DFT results

At the r2SCAN-L level, InNiLa2Mg (P4/mmm) ([110]–[001] shear strain: +4.5%) shows a density of states within about 0.2 eV of the Fermi level of 0.844 states/eV per atom.